Compound  System  Method  Remark  Segregation energy from a substitutional site in bulk Rh (negative if bound) [eV]
F at the Σ3 (112)[1-10] symmetric tilt grain boundary in fcc Rh  substituting for Rh 3.6 Å from the boundary plane, one solute atom per 0.71 nm²  r2SCAN  this method missed its lab check  -0.28